Computed values

YZrIr2Al (I-4m2)
functional: r²SCAN
volume: 19.9 Å³/atom